We ran DFT (LDA) on I substituting for Se (site 2 of 3) in ZrPt2Se6 in P-3m1 (1 in 24) (remark: doubtful: it includes the strain energy of another functional's geometry) and found that its substitutional energy is 0.0 eV.

When a sheet of WSSe in R3m (4 layers) is calculated with PBE+D3(BJ) (remark: doubtful), the work function φ is 3.3 eV.

When the (001) facet of EuTe in Fm-3m, no. 225 (15.9 Å thick) is calculated with DFT (PBEsol), the surface energy per unit area is 0.4 J m⁻².

When the (11-20) facet of GeSi3 in P3m1, no. 156 (H-terminated 15.6 Å slab) is calculated with DFT (r2SCAN), the calculated direct band gap is 1.420 eV.

We ran DFT (PBE) on the (111) facet of GdTl3 in Pm-3m, no. 221 (5.5 Å thick) and found that its highest spin magnetic moment among all atomic sites is 6.726 μB.

When the (11-20) facet of AlCdInO4 in R3m, no. 160 (6.7 Å thick) is calculated with WC, the valence band maximum below the vacuum level is 6.1 eV.

We ran DFT (PBEsol) on Ge3Sn in R3m, no. 160 and found that its lattice parameter a is 4.174 Å, its unit-cell edge length c is 20.49 Å, its theoretical density is 5.423 g/cm^3, its mean distance to the closest neighbouring atom is 2.511 Å and its shortest distance between non-H atoms is 2.460 Å.

When the (100) facet of Co3Pd in Imm2, no. 44 (5.1 Å thick) is calculated with DFT (PBEsol), the mean distance to the closest neighbouring atom is 2.384 Å, the film thickness (nucleus to nucleus) is 4.227 Å and the minimum interatomic distance is 2.351 Å.

We ran CHGNet 0.3.0 (machine-learned potential) on the (100) facet of O4TiZr in I-4m2, no. 119 (5.9 Å thick) and found that its surface energy per unit area is 0.6 J m⁻².

We ran PET-OMat-S (machine-learned potential) on the (010) facet of GeNi2Si in Pmc21, no. 26 (11.3 Å thick) and found that its surface energy per unit area is 1.8 J m⁻².

When the (111) surface of HgAg3 in Pm-3m (9.4 Å film) is calculated with DFT (LDA), the surface energy per unit area is 1.0 J m⁻².

When the (10-10) facet of hcp Al in P63/mmc, no. 194 (9.8 Å thick) is calculated with DFT (PBE), the surface energy per unit area is 0.8 J m⁻². Experiment gives Al (Fm-3m) a mean surface energy of 0.98 J/m².